First-principles data

tetragonal AlInAs₂(100) [zincblende (110)]/α-BaCu₂S₂(001) heterointerface
functional: r2SCAN+rVV10 with HSE06 band edges
E_v(AlInAs₂) - E_v(BaCu₂S₂): 0.129 eV
E_c(AlInAs₂) - E_c(BaCu₂S₂): -0.505 eV